Calculated properties

DFT (PBEsol) predicts that NaInTiF6 (space group P312) has an elastic constant C33 of 25.16 GPa, an elastic constant C44 of 10.01 GPa, a Poisson's ratio (Hill average) of 0.354, a longitudinal speed of sound in a polycrystal of 3.331 km/s, a transverse speed of sound in a polycrystal of 1.581 km/s and an elastic Debye temperature of 206.4 K. DFT (PBEsol) predicts that YHfTaO6 (space group P-31c) has an elastic constant C33 of 170.4 GPa, an elastic constant C44 of 80.23 GPa, a Poisson's ratio (Hill average) of 0.296, a longitudinal speed of sound in a polycrystal of 5.818 km/s, a transverse speed of sound in a polycrystal of 3.133 km/s and an elastic Debye temperature of 443.1 K.